Simulation summary

Compound  Symmetry  System  Functional  Elastic modulus C33 [GPa]  Elastic modulus C44 [GPa]  Polycrystalline Poisson's ratio ν (Hill average)  Polycrystalline P-wave velocity [km/s]  Polycrystalline shear wave velocity [km/s]  Debye temperature from elastic constants [K]
ordered MgZnHf0.5Ti0.5Ir  P-4m2, No. 115  -  DFT-PBEsol  184.7  85.00  0.336  4.546  2.257  301.9
CaZrN2  R-3m, No. 166  -  vdW-DF3-opt2  338.5  117.7  0.196  8.307  5.106  710.6
CoTe  I4/m, No. 87  -  DFT-PBEsol  212.9  64.44  0.349  4.308  2.075  262.3
Mo2N  P-31m, No. 162  -  DFT-PBEsol  428.8  177.6  0.313  7.295  3.807  554.3
SrPdF6  R-3, No. 148  -  DFT (LDA)  66.59  21.68  0.401  3.665  1.491  211.8
Fr2PdH4  I4/mmm  -  DFT-r2SCAN  24.64  5.29  0.330  1.885  0.950  107.0
Cu8Ga  I4/mmm, No. 139  -  DFT-PBEsol  197.3  83.18  0.352  5.025  2.399  354.6
MgNi4Zn3  P4/mmm  -  DFT-PBEsol  175.2  113.9  0.303  5.478  2.909  424.0
V4ZnC2As  P-6m2, No. 187  -  DFT-r2SCAN  291.3  136.1  0.228  7.289  4.326  625.9
Hf2Co2Cu  P4/mbm, No. 127  lattice fixed to that of Hf2Co2Au  DFT-r2SCAN  178.1  63.52  0.363  4.048  1.875  251.5
Zr2CoNiSb2  P-4m2  -  DFT-PBEsol  268.1  66.07  0.275  5.466  3.046  382.6
Ti4CrMoNi2  P4/mmm  -  DFT-PBEsol  284.7  53.87  0.347  6.107  2.957  413.0
Zr3Ta3In2  I4mm, No. 107  -  DFT-PBEsol  149.8  76.23  0.316  4.303  2.232  274.1
Zr4WC4  I4/m, No. 87  -  DFT-HSE06  421.0  125.9  0.217  7.202  4.332  599.1
NbAlCo  P6_3/mmc, No. 194  -  DFT-r2SCAN  336.8  76.20  0.337  6.356  3.149  435.6
V2CrIr9  P4/mmm, No. 123  -  DFT-r2SCAN  558.3  273.3  0.223  5.797  3.462  475.2